{"formula": "2H-decorated Si vacancy near the Si2N2O/Si(001) interface", "case": "in the silicon, 3.5 Å away from interface 1", "xc": "r2SCAN", "remark": "one site in one model; a nearby site is lower; a lower state of another sort isn't counted; a broken-symmetry spin state; includes a wider rearrangement of the stack; not checked against measurements", "binding energy (positive if bound) relative to 2 separate atoms of interstitial H 8.4 Å into the Si (Fermi level at the CBM of Si) [eV]": 4.93}